Calculated properties

Task: estimate the PBE+D3(BJ) result for tetragonal CaCdF4 (P4/nmm, tetragonal).
Answer: heat of formation -2.87 eV/atom

Task: estimate the PET-OMat-S (machine-learned potential) result for rhombohedral Sn5Bi (R-3m, rhombohedral).
Answer: heat of formation 0.08 eV/atom

Task: estimate the optB88-vdW result for orthorhombic Mo2S3Se (Imm2, orthorhombic) (remark: doubtful: it includes the strain energy of another functional's geometry).
Answer: heat of formation -0.98 eV/atom

Q: What does GGA-PBE give for Li2TaNbO6 (R-3)?
A: The heat of formation is -2.63 eV/atom.

Task: estimate the PBE+D3(BJ) result for trigonal SnAl2 (P-3m1, trigonal).
Answer: heat of formation 0.16 eV/atom

Q: What does DFT-LDA give for a 2D sheet of HfSnS2Se2?
A: The heat of formation is -0.87 eV/atom.

Task: estimate the rVV10 result for tetragonal MgGeSe2 (P4mm, tetragonal).
Answer: heat of formation -0.43 eV/atom

Task: estimate the DFT-LDA result for Al2AsSb (R3m).
Answer: heat of formation -0.27 eV/atom

Task: estimate the GGA-PBE result for Cd4CBr4 (I4/mmm).
Answer: heat of formation -0.11 eV/atom

Q: What does PET-MAD-S 1.6 (machine-learned potential) give for hexagonal TaNbN2 (P-6m2, hexagonal) (P-6m2 site ordering, fraction of unlike pairs = 25%)?
A: The heat of formation is -1.30 eV/atom.

In experiments on SiC (phase not stated), the formation enthalpy is -65.3 kJ/mol (298 K, marked uncertain).
Task: estimate the PBE+D3 result for 2H-SiC (initial structure: wurtzite).
Answer: heat of formation -0.28 eV/atom

Task: estimate the GGA-PBE result for trigonal Cd2SSe (P3m1, trigonal).
Answer: heat of formation -0.64 eV/atom

Task: estimate the PET-OMat-S (machine-learned potential) result for Pt2Ni2GeSi3 (Pm).
Answer: heat of formation -0.52 eV/atom

Task: estimate the GGA-PBEsol result for hexagonal HfMoN2 (P-6m2, hexagonal).
Answer: heat of formation -1.09 eV/atom

Task: estimate the DFT-LDA result for orthorhombic Mg2CdZn2S5 (Imm2, orthorhombic) (remark: doubtful: it includes the strain energy of another functional's geometry).
Answer: heat of formation -1.08 eV/atom

Task: estimate the GGA-PBE result for cubic MgZnAl4O8 (F-43m, cubic) (remark: doubtful: it includes the strain energy of another functional's geometry).
Answer: heat of formation -2.75 eV/atom

Experiment gives BaMoO3 (Pm-3m) a formation enthalpy of -289 kcal/mol (298 K).
Q: What does SCAN give for cubic BaMoO3?
A: The heat of formation is -2.63 eV/atom.

Task: estimate the PET-OMat-S (machine-learned potential) result for cubic ScAl3N4 (Pm-3m, cubic).
Answer: heat of formation -1.29 eV/atom

Task: estimate the MACE-MPA-0 (machine-learned potential) result for trigonal Ge2SiC3 (P3m1, trigonal).
Answer: heat of formation 0.30 eV/atom

Task: estimate the PBEsol+D3 result for tetragonal AuCu2AsS4 (P-42m, tetragonal) (remark: doubtful: it includes the strain energy of another functional's geometry).
Answer: heat of formation -0.15 eV/atom

Task: estimate the vdW-DF-cx result for monoclinic Mg3CdZn2S6 (Pm, monoclinic).
Answer: heat of formation -1.18 eV/atom

Task: estimate the DFT-LDA result for In2GaAlN4 (P3m1) (remark: doubtful: it includes the strain energy of another functional's geometry).
Answer: heat of formation -0.59 eV/atom

Task: estimate the r2SCAN+rVV10 result for monoclinic CdZn2OTe2 (Cm, monoclinic) (remark: doubtful: it includes the strain energy of another functional's geometry).
Answer: heat of formation -0.68 eV/atom

Task: estimate the vdW-DF-cx result for trigonal ZrMoCN (P3m1, trigonal).
Answer: heat of formation -0.70 eV/atom

Q: What does PET-OMAD-S (machine-learned potential) give for hexagonal Nb3AlC2 (P6_3/mmc, hexagonal)?
A: The heat of formation is -0.60 eV/atom.

Task: estimate the GGA-PBEsol result for InGa5NSb5 (Pmm2).
Answer: heat of formation 0.06 eV/atom

Q: What does optB86b-vdW give for rhombohedral La2Au4AgPb (R-3m, rhombohedral) (remark: doubtful: it includes the strain energy of another functional's geometry)?
A: The heat of formation is -0.63 eV/atom.

Task: estimate the DFT-LDA result for trigonal Ga2B4N3P3 (P3m1, trigonal) (remark: doubtful: it includes the strain energy of another functional's geometry).
Answer: heat of formation 0.09 eV/atom

Q: What does optB88-vdW give for YTaBr7F (P1)?
A: The heat of formation is -1.95 eV/atom.

When HfSiO4 (hafnon (zircon structure), I41/amd) is measured, the formation enthalpy is -2050.6 kJ/mol (298 K, drop solution calorimetry).
Task: estimate the r2SCAN meta-GGA result for HfSiO4 (I41md) (remark: doubtful: it includes the strain energy of another functional's geometry).
Answer: heat of formation -3.10 eV/atom

Q: What does r2SCAN meta-GGA give for LaBiScAlO6 (P4/n) (remark: doubtful: it includes the strain energy of another functional's geometry)?
A: The heat of formation is -3.07 eV/atom.

Task: estimate the GGA-PBE result for tetragonal Cs2PbGeBr6 (P4/mmm, tetragonal).
Answer: heat of formation -1.29 eV/atom